Simulation summary

Calculations on the gas-phase reaction MoOF2 → MoF2 + O with a collision-limit estimate on CCSD(T)//PBE0-D3(BJ) with Lindemann falloff (remark: not checked against measurements) yield a log10 of the upper-bound first-order rate constant (s⁻¹) at 300 °C under 100 Pa of N2 of -45.6.

With a collision-limit estimate on PBE0-D3(BJ) with Lindemann falloff, we obtain for the gas-phase reaction Al(Me-amd)Cl2 → AlCl2 + Me-amd (Me-amd: N,N'-dimethylacetamidinate) (remark: not checked against measurements) a log10 of the upper-bound first-order rate constant (s⁻¹) at 300 °C under 100 Pa of N2 of -25.6.

With a collision-limit estimate on PBE0-D3(BJ) with Lindemann falloff, we obtain for the gas-phase reaction CH4 → CH3 + H (remark: not checked against measurements) a log10 of the upper-bound first-order rate constant (s⁻¹) at 300 °C under 100 Pa of N2 of -25.8.

With a collision-limit estimate on CCSD(T)//PBE0-D3(BJ) with Lindemann falloff, we obtain for the gas-phase reaction Al(CH2CHCH2)(CH3)2 → Al(CH3)2 + CH2CHCH2 (remark: not checked against measurements; the program warned about an electronic state) a log10 of the upper-bound first-order rate constant (s⁻¹) at 300 °C under 100 Pa of N2 of -7.4.

With a collision-limit estimate on r2SCAN-D4//PBE0-D3(BJ) with Lindemann falloff, we obtain for the gas-phase reaction Al(acac)I2 → Al(CH3C(O)CHC(CH2)O)I2 + H (acac: acetylacetonate) (remark: not checked against measurements) a log10 of the upper-bound first-order rate constant (s⁻¹) at 300 °C under 100 Pa of N2 of -16.8.

With a collision-limit estimate on PBE0-D3(BJ) with Lindemann falloff, we obtain for the gas-phase reaction AlH2Br → AlHBr + H (remark: not checked against measurements) a log10 of the upper-bound first-order rate constant (s⁻¹) at 300 °C under 100 Pa of N2 of -17.6.

With a collision-limit estimate on ωB97M(2)//PBE0-D3(BJ) with Lindemann falloff, we obtain for the gas-phase reaction Ru(dmbd)(CO)3 → Ru(CO)3 + dmbd (dmbd: 2,3-dimethylbutadiene) (remark: not checked against measurements) a log10 of the upper-bound first-order rate constant (s⁻¹) at 300 °C under 100 Pa of N2 of -7.9.

With a collision-limit estimate on r2SCAN-D4//PBE0-D3(BJ) with Lindemann falloff, we obtain for the gas-phase reaction Al(N(CH3)2)2(acac) → Al(N(CH3)2)(acac) + N(CH3)2 (acac: acetylacetonate) (remark: not checked against measurements) a log10 of the upper-bound first-order rate constant (s⁻¹) at 300 °C under 100 Pa of N2 of -11.1.